First-principles data

crystal, system, theory, remark, core-level O 1s binding-energy shift (relative to its element's mean in the defect-free film) [eV]
low-density a-InGaZnO4 model with ρ = 5.24 g·cm⁻³, "O atom (neighbours Ga at 1.84 Å (which has 4 O), Ga at 1.89 Å (4 O), Zn at 2.01 Å (5 O); 2.53 Å from the defect) at an O vacancy holding one H (charge -1; as H on metal; the missing O was bonded to 2 In and 1 Ga; nearest metals In at 1.6 Å, In at 2.0 Å, In at 2.9 Å, In at 3.5 Å and Ga at 3.5 Å)", HSE06 ΔSCF on r²SCAN geometries, "not checked against measurements; a learned potential made the glass; metals trap two of the electrons, and in HSE06 such forms are almost never as stable as charge +1; without the cell's charged background, about 0.2 eV higher per unit of positive charge", 0.18